Computed values

At the harmonic transition-state theory on r²SCAN+rVV10//rev-vdW-DF2 level, SiF2N(CH3)2(a) → N(CH3)2(a) + SiF2(a) at the Si-terminated NiSi2(111) surface (remark: the same calculation in rev-vdW-DF2 missed its lab check on barriers) shows a log10(k1/s⁻¹), forward step, T = 200 °C of 6.8, a log10(k1/s⁻¹), forward step, T = 300 °C of 7.9, a log10(k1/s⁻¹), forward step, T = 400 °C of 8.7 and a log10 of the reverse rate coefficient in s⁻¹ per surface site at 300 °C, for unit coverages of the reacting species of 10.0.

According to harmonic transition-state theory on RPBE//rev-vdW-DF2, the reaction NH* → H* + N* on Mo/N-terminated β-Mo2N(001) has a log10(k1/s⁻¹), forward step, T = 200 °C of 2.6, a log10(k1/s⁻¹), forward step, T = 300 °C of 4.5, a log10(k1/s⁻¹), forward step, T = 400 °C of 5.8 and a log10 of the reverse rate coefficient in s⁻¹ per surface site at 300 °C, for unit coverages of the reacting species of 2.9.

According to harmonic transition-state theory on r²SCAN+rVV10//rev-vdW-DF2, the reaction Al(C2H5)(dmap)* → Al(dmap)* + C2H5* on Al/Ni-terminated NiAl(110) (dmap: 1-dimethylamino-2-propoxide) (remark: the same calculation in rev-vdW-DF2 missed its lab check on barriers) has a log10(k1/s⁻¹), forward step, T = 200 °C of 2.0, a log10(k1/s⁻¹), forward step, T = 300 °C of 3.8, a log10(k1/s⁻¹), forward step, T = 400 °C of 5.1 and a log10 of the reverse rate coefficient in s⁻¹ per surface site at 300 °C, for unit coverages of the reacting species of 10.1.

According to harmonic transition-state theory on RPBE//rev-vdW-DF2, the reaction MoHOCl3* → MoOCl3* + H* on Mo(110) (remark: only an estimate, as no saddle converged) has a log10(k1/s⁻¹), forward step, T = 200 °C of 9.2, a log10(k1/s⁻¹), forward step, T = 300 °C of 9.9, a log10(k1/s⁻¹), forward step, T = 400 °C of 10.4 and a log10 of the reverse rate coefficient in s⁻¹ per surface site at 300 °C, for unit coverages of the reacting species of 7.6.

At the harmonic transition-state theory on RPBE//rev-vdW-DF2 level, the surface reaction CH3C(CH3)O(ads) → CH3CCH3(ads) + O(ads) on C49-TiSi2(021) with Si termination (lattice parameters a < c < b) (remark: the surface itself rearranges) shows a log10(k1/s⁻¹), forward step, T = 200 °C of 9.5, a log10(k1/s⁻¹), forward step, T = 300 °C of 10.2 and a log10(k1/s⁻¹), forward step, T = 400 °C of 10.7.

According to harmonic transition-state theory on RPBE//rev-vdW-DF2, the reaction step ScCl3* + Al(N(CH3)2)3* → ScCl2* + Al(N(CH3)2)3Cl* on Al3Sc(111) with both Al and Sc in the terminating layer has a log10 of the forward rate constant in s⁻¹ at 200 °C, per site at unit coverages of -2.8, a log10 of the forward rate constant in s⁻¹ at 300 °C, per site at unit coverages of -0.2, a log10 of the forward rate constant in s⁻¹ at 400 °C, per site at unit coverages of 1.6 and a log10 of the reverse rate coefficient in s⁻¹ per surface site at 300 °C, for unit coverages of the reacting species of 11.4.

At the harmonic transition-state theory on optB88-vdW//rev-vdW-DF2 level, the reaction RuO(CH2CHCHCH2)* → Ru(CH2CHCHCH2)* + O* on Ru(0001) (remark: the same calculation in rev-vdW-DF2 missed its lab check on barriers) shows a log10(k1/s⁻¹), forward step, T = 200 °C of 9.8, a log10(k1/s⁻¹), forward step, T = 300 °C of 10.3, a log10(k1/s⁻¹), forward step, T = 400 °C of 10.7 and a log10 of the reverse rate coefficient in s⁻¹ per surface site at 300 °C, for unit coverages of the reacting species of 8.8.

At the harmonic transition-state theory on rev-vdW-DF2 level, the reaction Ru(dmbd)(CO)3* → Ru(CH3C(CH)C(CH2)CH3)(CO)3* + H* on Ru/Si-terminated CsCl-type RuSi(110) (dmbd: 2,3-dimethylbutadiene) (remark: this method missed its lab check on barriers; the barrier may be too low, as DFT didn't follow the whole path) shows a log10(k1/s⁻¹), forward step, T = 200 °C of 3.4, a log10(k1/s⁻¹), forward step, T = 300 °C of 5.1, a log10(k1/s⁻¹), forward step, T = 400 °C of 6.3, a log10 of the reverse rate coefficient in s⁻¹ per surface site at 300 °C, for unit coverages of the reacting species of -3.2 and a log10 of the reactive sticking coefficient at 300 °C of -5.7.

According to harmonic transition-state theory on RPBE//rev-vdW-DF2, the bond scission of adsorbed RhF3 that gives RhF2* and F* on rhodium (111) (remark: the saddle is mainly another motion than the bond's breaking) has a log10(k1/s⁻¹), forward step, T = 200 °C of 6.6, a log10(k1/s⁻¹), forward step, T = 300 °C of 7.6, a log10(k1/s⁻¹), forward step, T = 400 °C of 8.4 and a log10 of the reverse rate coefficient in s⁻¹ per surface site at 300 °C, for unit coverages of the reacting species of 8.3.

According to harmonic transition-state theory on RPBE//rev-vdW-DF2, cyclo[C(CHC)CHCHCHCH]* + O* → cyclo[C(CHC)CCHCHCH]* + OH* on Ir(111) (remark: the barrier may be too low, as DFT didn't follow the whole path) has a log10 of the forward rate constant in s⁻¹ at 200 °C, per site at unit coverages of -2.1, a log10 of the forward rate constant in s⁻¹ at 300 °C, per site at unit coverages of 0.6, a log10 of the forward rate constant in s⁻¹ at 400 °C, per site at unit coverages of 2.4 and a log10 of the reverse rate coefficient in s⁻¹ per surface site at 300 °C, for unit coverages of the reacting species of 7.0.

According to harmonic transition-state theory on r²SCAN+rVV10//rev-vdW-DF2, hydrogen transfer from adsorbed N2H4 to the N-terminated ε-TaN(10-11) surface to form adsorbed NH2NH (remark: the same calculation in rev-vdW-DF2 missed its lab check on barriers) has a log10(k1/s⁻¹), forward step, T = 200 °C of 9.2, a log10(k1/s⁻¹), forward step, T = 300 °C of 9.9, a log10(k1/s⁻¹), forward step, T = 400 °C of 10.4, a log10 of the reverse rate coefficient in s⁻¹ per surface site at 300 °C, for unit coverages of the reacting species of -4.4 and a log10 of the reactive sticking coefficient at 300 °C of 0.0.

At the harmonic transition-state theory on r²SCAN+rVV10//rev-vdW-DF2 level, the reaction SiH4* + F* → SiH3* + HF* on Mo/Si-terminated tetragonal MoSi2(110) (remark: the same calculation in rev-vdW-DF2 missed its lab check on barriers) shows a log10 of the forward rate constant in s⁻¹ at 200 °C, per site at unit coverages of 0.5, a log10 of the forward rate constant in s⁻¹ at 300 °C, per site at unit coverages of 2.6, a log10 of the forward rate constant in s⁻¹ at 400 °C, per site at unit coverages of 4.1 and a log10 of the reverse rate coefficient in s⁻¹ per surface site at 300 °C, for unit coverages of the reacting species of 11.6.

According to harmonic transition-state theory on RPBE//rev-vdW-DF2, the reaction AlH(CH3)2Cl* + Ir(CO)3* → Ir(CH3)(CO)3* + AlH(CH3)Cl* on Al/Ir-terminated IrAl(110) (remark: a bond is so stretched that an adsorbate may be little more than its pieces) has a log10 of the forward rate constant in s⁻¹ at 200 °C, per site at unit coverages of -3.7, a log10 of the forward rate constant in s⁻¹ at 300 °C, per site at unit coverages of -0.7, a log10 of the forward rate constant in s⁻¹ at 400 °C, per site at unit coverages of 1.5 and a log10 of the reverse rate coefficient in s⁻¹ per surface site at 300 °C, for unit coverages of the reacting species of -3.6.

According to harmonic transition-state theory on RPBE//rev-vdW-DF2, the surface reaction cyclo[CH(SiI)CHCHCHCH]* → cyclo[CH(Si)CHCHCHCH]* + I* over the Si-terminated (111) plane of CoSi2 has a log10(k1/s⁻¹), forward step, T = 200 °C of 12.5, a log10(k1/s⁻¹), forward step, T = 300 °C of 12.9, a log10(k1/s⁻¹), forward step, T = 400 °C of 13.1 and a log10 of the reverse rate coefficient in s⁻¹ per surface site at 300 °C, for unit coverages of the reacting species of 4.2.

At the harmonic transition-state theory on r²SCAN+rVV10//rev-vdW-DF2 level, dissociation of adsorbed SiH3Cl into adsorbed SiH2Cl and an adsorbed H atom on Si-terminated PtSi(011) (axes b < a < c) (remark: the same calculation in rev-vdW-DF2 missed its lab check on barriers) shows a log10(k1/s⁻¹), forward step, T = 200 °C of 9.1, a log10(k1/s⁻¹), forward step, T = 300 °C of 9.5, a log10(k1/s⁻¹), forward step, T = 400 °C of 9.8, a log10 of the reverse rate coefficient in s⁻¹ per surface site at 300 °C, for unit coverages of the reacting species of -3.4 and a log10 of the reactive sticking coefficient at 300 °C of -2.7.

At the harmonic transition-state theory on rev-vdW-DF2 level, Al(CH2CHCH2)I* dissociation into AlI* and CH2CHCH2* on the Al/Co-terminated CoAl(110) surface (remark: this method missed its lab check on barriers; an earlier saddle may be higher) shows a log10(k1/s⁻¹), forward step, T = 200 °C of 9.6, a log10(k1/s⁻¹), forward step, T = 300 °C of 10.3, a log10(k1/s⁻¹), forward step, T = 400 °C of 10.7 and a log10 of the reverse rate coefficient in s⁻¹ per surface site at 300 °C, for unit coverages of the reacting species of 8.9.

According to harmonic transition-state theory on r²SCAN+rVV10//rev-vdW-DF2, the reaction NH* → H* + N* on Ni(111) (remark: the same calculation in rev-vdW-DF2 missed its lab check on barriers) has a log10(k1/s⁻¹), forward step, T = 200 °C of -0.3, a log10(k1/s⁻¹), forward step, T = 300 °C of 2.2, a log10(k1/s⁻¹), forward step, T = 400 °C of 3.9 and a log10 of the reverse rate coefficient in s⁻¹ per surface site at 300 °C, for unit coverages of the reacting species of 4.6.

According to harmonic transition-state theory on r²SCAN+rVV10//rev-vdW-DF2, the surface reaction SiF4* → SiF3* + F* on the Si-terminated MnP-type RhSi(011) surface (axes b < a < c) (remark: the same calculation in rev-vdW-DF2 missed its lab check on barriers) has a log10(k1/s⁻¹), forward step, T = 200 °C of 4.8, a log10(k1/s⁻¹), forward step, T = 300 °C of 6.0, a log10(k1/s⁻¹), forward step, T = 400 °C of 6.9, a log10 of the reverse rate coefficient in s⁻¹ per surface site at 300 °C, for unit coverages of the reacting species of -3.0 and a log10 of the reactive sticking coefficient at 300 °C of -6.4.

At the harmonic transition-state theory on r²SCAN+rVV10//rev-vdW-DF2 level, the cyclo[C(CH2CH3)(SiCl3)CHCHCHCH](ad) → C2H5C5H4(ad) + SiCl3(ad) reaction on the Ni termination of δ-Ni2Si(100) (unit cell with b < a < c) (remark: the same calculation in rev-vdW-DF2 missed its lab check on barriers; only an estimate, as no saddle converged) shows a log10(k1/s⁻¹), forward step, T = 200 °C of -3.7, a log10(k1/s⁻¹), forward step, T = 300 °C of -0.5, a log10(k1/s⁻¹), forward step, T = 400 °C of 1.7, a log10 of the reverse rate coefficient in s⁻¹ per surface site at 300 °C, for unit coverages of the reacting species of -13.3 and a log10 of the reactive sticking coefficient at 300 °C of -0.4.

At the harmonic transition-state theory on r²SCAN+rVV10//rev-vdW-DF2 level, the reaction NH3* + F* → NH2* + HF* on Si-terminated TaSi2(10-12) (remark: the same calculation in rev-vdW-DF2 missed its lab check on barriers; the saddle is mainly another motion than the bond's breaking) shows a log10 of the forward rate constant in s⁻¹ at 200 °C, per site at unit coverages of -0.6, a log10 of the forward rate constant in s⁻¹ at 300 °C, per site at unit coverages of 1.8, a log10 of the forward rate constant in s⁻¹ at 400 °C, per site at unit coverages of 3.4 and a log10 of the reverse rate coefficient in s⁻¹ per surface site at 300 °C, for unit coverages of the reacting species of 5.7.

According to harmonic transition-state theory on RPBE//rev-vdW-DF2, Nb(CH3)* → Nb(CH2)* + H* on the Si-terminated NbSi2(10-12) surface (remark: the barrier may be too low, as DFT didn't follow the whole path) has a log10(k1/s⁻¹), forward step, T = 200 °C of -2.1, a log10(k1/s⁻¹), forward step, T = 300 °C of 0.3, a log10(k1/s⁻¹), forward step, T = 400 °C of 1.9 and a log10 of the reverse rate coefficient in s⁻¹ per surface site at 300 °C, for unit coverages of the reacting species of 4.2.

At the harmonic transition-state theory on rev-vdW-DF2 level, the reaction Ti(N(CH3)2)* → Ti(CH3NCH2)* + H* on Al-terminated γ-TiAl(110) (remark: this method missed its lab check on barriers; the barrier may be too low, as DFT didn't follow the whole path) shows a log10(k1/s⁻¹), forward step, T = 200 °C of 8.2, a log10(k1/s⁻¹), forward step, T = 300 °C of 9.0, a log10(k1/s⁻¹), forward step, T = 400 °C of 9.5 and a log10 of the reverse rate coefficient in s⁻¹ per surface site at 300 °C, for unit coverages of the reacting species of 5.1.

At the harmonic transition-state theory on r²SCAN+rVV10//rev-vdW-DF2 level, CH2CNCH2* decomposition to CH2CN* + CH2* on an Si-terminated IrSi(011) slab with axes labelled so that b < a < c (remark: the same calculation in rev-vdW-DF2 missed its lab check on barriers) shows a log10(k1/s⁻¹), forward step, T = 200 °C of 4.7, a log10(k1/s⁻¹), forward step, T = 300 °C of 6.3, a log10(k1/s⁻¹), forward step, T = 400 °C of 7.5 and a log10 of the reverse rate coefficient in s⁻¹ per surface site at 300 °C, for unit coverages of the reacting species of 0.7.

According to harmonic transition-state theory on r²SCAN+rVV10//rev-vdW-DF2, AlH(CH3)2Cl* + Ti(CH3)Cl2* -> Ti(CH3)2Cl2* + AlH(CH3)Cl* on Al-terminated Al3Ti (110) (remark: the same calculation in rev-vdW-DF2 missed its lab check on barriers; may include the slab's own magnetism) has a log10 of the forward rate constant in s⁻¹ at 200 °C, per site at unit coverages of 5.2, a log10 of the forward rate constant in s⁻¹ at 300 °C, per site at unit coverages of 6.4 and a log10 of the forward rate constant in s⁻¹ at 400 °C, per site at unit coverages of 7.3.

According to harmonic transition-state theory on r²SCAN+rVV10//rev-vdW-DF2, the reaction Al(CH3CH(CH2)CH3)(Cp)* → Al(CH3CH(CH2)CH3)* + (Cp)* on Al-terminated θ-CuAl2(001) (remark: the same calculation in rev-vdW-DF2 missed its lab check on barriers; a bond is so stretched that an adsorbate may be little more than its pieces; the path may not begin at the reactant's pose; no saddle was found on the path) has a log10(k1/s⁻¹), forward step, T = 200 °C of 12.8, a log10(k1/s⁻¹), forward step, T = 300 °C of 12.9 and a log10(k1/s⁻¹), forward step, T = 400 °C of 13.0.

At the harmonic transition-state theory on r²SCAN+rVV10//rev-vdW-DF2 level, SiClF3* → SiF3* + Cl* on the Si-terminated Mo3Si(110) surface (remark: the same calculation in rev-vdW-DF2 missed its lab check on barriers) shows a log10(k1/s⁻¹), forward step, T = 200 °C of 8.1, a log10(k1/s⁻¹), forward step, T = 300 °C of 8.8, a log10(k1/s⁻¹), forward step, T = 400 °C of 9.2, a log10 of the reverse rate coefficient in s⁻¹ per surface site at 300 °C, for unit coverages of the reacting species of 3.7 and a log10 of the reactive sticking coefficient at 300 °C of -4.3.

At the harmonic transition-state theory on RPBE//rev-vdW-DF2 level, the reaction SiI* → I* + Si* on Ni/Si-terminated NiSi(111) shows a log10(k1/s⁻¹), forward step, T = 200 °C of 8.0, a log10(k1/s⁻¹), forward step, T = 300 °C of 8.8, a log10(k1/s⁻¹), forward step, T = 400 °C of 9.3 and a log10 of the reverse rate coefficient in s⁻¹ per surface site at 300 °C, for unit coverages of the reacting species of 6.0.

At the harmonic transition-state theory on RPBE//rev-vdW-DF2 level, the reaction BHBr* → BBr* + H* on W(110) shows a log10(k1/s⁻¹), forward step, T = 200 °C of 11.4, a log10(k1/s⁻¹), forward step, T = 300 °C of 11.6, a log10(k1/s⁻¹), forward step, T = 400 °C of 11.9 and a log10 of the reverse rate coefficient in s⁻¹ per surface site at 300 °C, for unit coverages of the reacting species of 9.3.

At the harmonic transition-state theory on optB88-vdW//rev-vdW-DF2 level, the formation of adsorbed cyclopentadiene and H* from cyclo[CH2CH2CHCHCH]* on Pt(111) (remark: the same calculation in rev-vdW-DF2 missed its lab check on barriers) shows a log10(k1/s⁻¹), forward step, T = 200 °C of 5.8, a log10(k1/s⁻¹), forward step, T = 300 °C of 7.0, a log10(k1/s⁻¹), forward step, T = 400 °C of 7.9 and a log10 of the reverse rate coefficient in s⁻¹ per surface site at 300 °C, for unit coverages of the reacting species of 5.2.

According to harmonic transition-state theory on rev-vdW-DF2, the elementary step Ti(NH3)Br* → Ti(NH3)* + Br* at the N/Ti-terminated (100) surface of TiN (remark: this method missed its lab check on barriers) has a log10(k1/s⁻¹), forward step, T = 200 °C of 1.8, a log10(k1/s⁻¹), forward step, T = 300 °C of 3.9 and a log10(k1/s⁻¹), forward step, T = 400 °C of 5.4.

At the harmonic transition-state theory on r²SCAN+rVV10//rev-vdW-DF2 level, the TiSi(210) surface reaction SiI3CH3* → SiI2CH3* + I* (Si-terminated slab, cell edges b < c < a) (remark: the same calculation in rev-vdW-DF2 missed its lab check on barriers; an adsorbate has partly split; the saddle is mainly another motion than the bond's breaking) shows a log10(k1/s⁻¹), forward step, T = 200 °C of 12.0, a log10(k1/s⁻¹), forward step, T = 300 °C of 12.0 and a log10(k1/s⁻¹), forward step, T = 400 °C of 12.1.

At the harmonic transition-state theory on RPBE//rev-vdW-DF2 level, the reaction SiClCH3* → SiCH3* + Cl* on Si-terminated ZrSi2(021) (axes c < a < b) shows a log10(k1/s⁻¹), forward step, T = 200 °C of 7.6, a log10(k1/s⁻¹), forward step, T = 300 °C of 8.5, a log10(k1/s⁻¹), forward step, T = 400 °C of 9.1 and a log10 of the reverse rate coefficient in s⁻¹ per surface site at 300 °C, for unit coverages of the reacting species of 2.6.